Simulation summary

Within DFT-r2SCAN, MgYAu$_2$ (space group P6$_3$/mmc, #194) is found to have an E$_f$ of -0.8 eV per atom.